Computed values

amorphous In-Zn oxide (In:Zn = 2:1), O atom (bonded to 2 In and 1 Zn; to 2 In and 2 Zn without the defect; 3.45 Å from the defect) at an O vacancy (charge +2; the missing O was bonded to 3 In; nearest metals In at 2.1 Å, In at 2.5 Å, In at 2.8 Å, Zn at 3.0 Å and Zn at 3.3 Å); HSE06 on r2SCAN geometries (remark: such values missed their lab check; a learned potential made the glass; includes a lasting rearrangement of the glass); ¹⁷O QCC (C_Q): 5.09 MHz
bare CoSi2(111), ending in a Si-Co-Si trilayer, surface Co atom (bonded to H and 7 Si, and to B of the adsorbate; 0.4 Å below the adsorbate-free surface's top heavy atom) beside intact adsorbed BH3, coverage 0.91 per nm²; RPBE ΔSCF on r2SCAN+rVV10 geometries (remark: its lab check passed, but had no case like this; its calibration, in a metal, may not carry over); binding energy of the Co 2p3/2 photoemission line (zero at the Fermi level, calibrated using one measured line): 778.53 eV
hydroxylated monoclinic ZrO2(-111), with 4.5 bridging OH per nm², Hf atom (in C16H41HfN4; bonded to 4 N, and to O of the surface) of reacted Hf(NEt2)4 (turned into C16H41HfN4 (with H from the slab, on O)), coverage 0.56 per nm²; r2SCAN ΔSCF on r2SCAN+rVV10 geometries (remark: its lab check passed, but had no case like this; its calibration, in a metal, may not carry over; other products may be lower; less sure for a transition metal in a compound); binding energy Eb of the hafnium 4f7/2 level with respect to the vacuum level of the surface without adsorbates (calibrated to one measured line): 20.07 eV
gaseous RhMe3, name: trimethylrhodium; binary-encounter-Bethe (BEB) theory on G0W0 levels//ωB97X-D3(BJ) (remark: not checked against measurements); electron-impact ionization rate constant (Maxwellian EEDF, Te = 2 eV): 9.1e-16 m³/s; electron-impact ionization rate constant (Maxwellian EEDF, Te = 3 eV): 5.8e-15 m³/s; electron-impact ionization rate constant (Maxwellian EEDF, Te = 5 eV): 3.2e-14 m³/s; electron-impact ionization rate constant (Maxwellian EEDF, Te = 10 eV): 1.4e-13 m³/s